{"formula": "single Mn adatom on Rh(111) with both in-plane lattice constants reduced by 3%", "xc": "DFT-PBEsol", "nearest-neighbour distance to Rh at the preferred adsorption site [Å]": 2.45, "perpendicular height over the clean surface's highest atom, in the most favorable site [Å]": 1.94, "Bader charge at the preferred adsorption site [e]": 0.66, "absolute value of the Hirshfeld-projected spin moment on the adatom, most stable site [Bohr magnetons]": 4.18, "energy in the hcp hollow less that in the fcc hollow [eV]": -0.026}